DFT results

Crystal, Space group, System, Method, Result
La2SnN, "R-3m, No. 166", -, BEEF-vdW, atomic volume 25.6 A^3/atom
Hf2BC, Amm2, -, hybrid DFT (HSE06), formation energy per atom -0.51 eV atom⁻¹
ordered AlP0.5Sb0.5, "Cm, No. 8", at the lattice parameters of Ga2PSb, evGW0@r²SCAN, calculated minimum direct band gap 1.745 eV
SrNiGa3, "I4mm, No. 107", -, OFR2, atomic volume 18.6 A^3/atom
BaFe2C2, "I4/mmm, No. 139", +3% (001) biaxial strain, revTPSS, calculated electronic band gap 0.00 eV
Na2YBiTe3Se, Pm, +1% biaxial strain in the (010) plane, DFT (r2SCAN), calculated minimum direct band gap 1.985 eV
Ge7C, "Amm2, No. 38", -1.6% (001) biaxial strain, PET-MAD-S 1.6 (machine-learned potential), atomic volume 19.5 A^3/atom
SrMg2Pb2, "I4/mmm, No. 139", -, HISS, calculated electronic band gap 0.00 eV
Be3Mg3S5Te, "P3m1, No. 156", -, DFT (r2SCAN), formation energy per atom -1.22 eV atom⁻¹
Co3PtN, "Pm-3m, No. 221", -, hybrid DFT (HSE06), calculated electronic band gap 0.00 eV
LuInOSe2, "P4/nmm, No. 129", -, mTASK, CBM effective mass 1.89 m_0
Y3Ag2In, "P4/mmm, No. 123", -, SevenNet-0 (machine-learned potential), atomic volume 25.2 A^3/atom